Calculated properties

- clean W(110), Cl atom (in ClSi; bonded to Si) of the adsorbed product of the step SiH2Cl2 → SiH2Cl* + Cl*, coverage = 0.88/nm2: r2SCAN+rVV10 (remark: the product may have lower forms) Cl-Si bond distance 2.05 Å, vertical distance above the highest heavy atom of the adsorbate-free surface 3.9 Å
- clean NiSi(010) (Pnma setting, b the shortest axis), Cl atom (bonded to Si, and to Si of the surface) of intact adsorbed SiCl4, coverage = 0.89/nm2: r2SCAN+rVV10 (remark: the thin slab distorts; the surface is metastable, as it has a lower form; at best metastable, as a reacted form is lower) Cl-Si bond distance 2.23 Å, distance from adsorbate Cl to the bonded surface Si atom 2.36 Å, vertical distance above the highest heavy atom of the adsorbate-free surface 2.1 Å
- am-SiO2 with a surface concentration of 4.1 Si-CH3 moieties per nm², Cl atom (bonded to Si of the surface) of reacted HfCl4 (split into Cl3Hf (on O) and Cl (on Si)), coverage = 0.69/nm2: r2SCAN+rVV10 (remark: one small patch, and a learned potential made the glass; other products may be lower) distance from adsorbate Cl to the bonded surface Si atom 2.05 Å, vertical distance above the highest heavy atom of the adsorbate-free surface -0.4 Å